Computed values

Cs10AgAuO4Te2 in I4/mmm by HSE06 (remark: doubtful) -> direction-averaged hole mass mh (harmonic mean) 1.794 m_e
MgZn2Te3 (100) in I-4m2, no. 119, 6.5 Å slab by LDA -> IP 5.55 eV